DFT results

AlN(0001), with NH2 on three in four of the top Al atoms and NH3 on the rest, surface Al atom (bonded to 3 N, and to F of the adsorbate; 2.0 Å below the adsorbate-free surface's top heavy atom) beside reacted F2 (split into HF (with H from the slab, with no bond to the surface) and F (on Al)), coverage 1.00 per nm² by r2SCAN ΔSCF on r2SCAN+rVV10 geometries (remark: its lab check passed, but had no case like this; the slab has an unscreened polarization field; other products may be lower) -> Al 2p3/2 core-level shift from the substrate line (final-state part only) 0.28 eV